* MnGa, (101) film, about 9 Å thick ({111} on the underlying cubic axes): DFT-PBE work function φ 4.52 eV